- amorphous InGaZnO4 of low density (4.75 g/cm³), In atom (with a share of the trapped electrons; neighbours O at 2.17, 2.30 and 2.51 Å; nearest metal Zn at 3.14 Å; 3.22 Å from the defect) at an O vacancy holding one H (charge -1; as H on metal; the missing O was bonded to 2 In, 1 Ga and 1 Zn; nearest metals Zn at 2.1 Å, Ga at 2.2 Å, In at 2.6 Å, Ga at 3.2 Å and In at 3.2 Å): HSE06 ΔSCF on r2SCAN geometries (remark: not checked against measurements; a learned potential made the glass; it may ionize in a larger cell; metals trap two of the electrons, and in HSE06 such forms are almost never as stable as charge +1; includes a lasting rearrangement of the glass; without the cell's charged background, about 0.2 eV higher per unit of positive charge) core-level In 3d binding-energy shift (relative to its element's mean in the defect-free film) -1.15 eV
- a-In$_{2}$O$_{3}$, In atom (with a share of the trapped electrons; neighbours O at 2.09, 2.14, 2.14 and 2.28 Å; nearest metal In at 3.08 Å; 1.81 Å from the defect) at an O vacancy holding one H (charge -1; as H on metal; the missing O was bonded to 3 In; nearest metals In at 1.8 Å, In at 1.9 Å, In at 2.2 Å, In at 3.5 Å and In at 3.5 Å): HSE06 ΔSCF on r2SCAN geometries (remark: not checked against measurements; a learned potential made the glass; it may ionize in a larger cell; metals trap two of the electrons, and in HSE06 such forms are almost never as stable as charge +1; without the cell's charged background, about 0.2 eV higher per unit of positive charge) core-level In 3d binding-energy shift (relative to its element's mean in the defect-free film) -0.28 eV
- amorphous In-Ga-Zn oxide (In:Ga:Zn = 1:1:2), In atom (neighbours O at 2.08, 2.10, 2.12 and 2.12 Å; H at 1.82 Å; nearest metal In at 3.08 Å; 1.82 Å from the defect) at interstitial H (charge -1; as H on metal; nearest metals In at 1.8 Å, In at 1.9 Å, Zn at 2.2 Å, Zn at 2.9 Å and Zn at 3.2 Å): HSE06 ΔSCF on r2SCAN geometries (remark: not checked against measurements; a learned potential made the glass; usually not the lowest form at this charge; includes a lasting rearrangement of the glass; without the cell's charged background, about 0.2 eV higher per unit of positive charge) core-level In 3d binding-energy shift (relative to its element's mean in the defect-free film) -0.45 eV